DFT results

## rutile MgF2 (space group P42/mnm), Rh on Mg's site
r2SCAN results
Bader charge of the Rh atom in charge state +2: 2.05 e
Bader charge of the Rh atom in charge state +1: 1.71 e
Bader charge of the Rh atom in charge state 0: 1.30 e
Bader charge of the Rh atom in charge state -1: 0.77 e

## cubic gallium aluminum phosphide Ga3AlP4 (space group P-43m, cubic), Rh on the Ga site, ordered alloy
r2SCAN results
Bader charge of the Rh atom in charge state +2: 0.02 e
Bader charge of the Rh atom in charge state +1: 0.03 e
Bader charge of the Rh atom in charge state -2: -0.09 e